{"formula": "a single Rh adatom on Rh(111) with Cu in a quarter of its top layer", "xc": "PBEsol", "remark": "the added element's arrangement is assumed", "distance to the nearest Rh atom (at its lowest site) [Å]": 2.45, "height above the clean surface's outermost atom (at its lowest site) [Å]": 1.89, "Bader charge (at its lowest site) [e]": 0.00, "magnitude of its Hirshfeld spin moment (at its lowest site) [μB]": 0.00}